Simulation summary

formula & symmetry & case & functional & result & measured \\
\hline
TlNO$_2$ & P3$_1$21 & (0001) biaxial strain, ε = -1.2% & RS-DDH & theoretical direct gap E$_g$,dir 3.773 eV & - \\
Cs$_2$LiYI$_6$ & Fm$\bar{3}$m & +2% strain along the [110] axis, no transverse cell relaxation & B1WC & theoretical direct gap E$_g$,dir 4.002 eV; strain energy 1.091 meV/atom; uniaxial stress (+ tensile, − compressive) 0.496 GPa & - \\
tungsten bronze K$_2$LaNb$_5$O$_{15}$ & - & - & HSE06 & theoretical direct gap E$_g$,dir 3.708 eV; directionally averaged hole effective mass (harmonic mean) 2.019 m_0 & - \\
Cd$_2$Sn$_3$ZnO$_6$ & P4mm & - & r²SCAN & theoretical direct gap E$_g$,dir 1.282 eV & - \\
Bi$_2$S$_2$Se & R$\bar{3}$m & - & DD-r²SCANH & theoretical direct gap E$_g$,dir 1.371 eV & - \\
brookite TiO$_2$ & Pbca & shear strain of +6.75% between the [010] and [001] directions & LDA & theoretical direct gap E$_g$,dir 2.365 eV & unstrained TiO2 (brookite, Pbca): band gap = 3.2 eV (approximate) \\
Ge3Si3N8 & R3 & +1.5% biaxial strain in the (0001) plane, other dimensions held & HSE06 & theoretical direct gap E$_g$,dir 4.315 eV & - \\
ZnSnHg$_4$S$_2$Se$_4$ & Cm & - & GGA-PBEsol & theoretical direct gap E$_g$,dir 0.645 eV & - \\
PbCdTe$_2$ & C2/m & at the lattice parameters of PbZnTe$_2$ & r²SCAN & theoretical direct gap E$_g$,dir 0.938 eV & - \\
AgNCO & Cmcm & under an applied pressure of 6 GPa & r²SCAN+rVV10 & theoretical direct gap E$_g$,dir 2.170 eV & - \\
pyrite-type GeN$_2$ & Pa$\bar{3}$ & (001) biaxial strain, ε = +0.5% & HSE06 & theoretical direct gap E$_g$,dir 4.294 eV & - \\
Na5BiO5 & C2/m & on the lattice of Ag5BiO5 & HSE06 & theoretical direct gap E$_g$,dir 2.375 eV & - \\